{"formula": "monoclinic Pd₂InF₈", "sg": "C2/m", "xc": "r2SCAN+rVV10", "free-carrier plasma frequency [eV]": 1.84, "Fermi velocity v_F (rms) [×10⁵ m/s]": 4.01, "ρλ [×10⁻¹⁶ Ω m²]": 58.2, "min. plasma freq. [eV]": 0.07, "largest intraband plasma frequency [eV]": 3.17, "ρλ along the most favorable axis [×10⁻¹⁶ Ω m²]": 19.5}
{"formula": "Hf2Co3Si4", "sg": "Pbcn", "xc": "r²SCAN", "d_NN(Co–Si) [Å]": 2.28, "d_NN(Hf–Co) [Å]": 2.66}
{"formula": "triclinic Na₂SnGe₂O₆(OH)₂", "sg": "P1̄", "xc": "r2SCAN shifted to the HSE06 gap", "lowest photon energy with direct absorption coefficient α_dir ≥ 1 μm⁻¹ [eV]": 5.18, "calculated optical absorption onset relative to E_g [eV]": 0.34, "lowest photon energy with direct absorption coefficient α_dir ≥ 10 μm⁻¹ [eV]": 5.93, "α at 589 nm (direct transitions only) [per μm]": 0.00, "limiting efficiency of a 0.5-micrometre-thick solar cell based on the direct absorption spectrum [%]": 0.0}
{"formula": "monoclinic RbSrOs₂O₈", "sg": "C2/m", "xc": "r²SCAN", "density of states at the Fermi level with spin-orbit coupling [per eV per atom]": 0.34}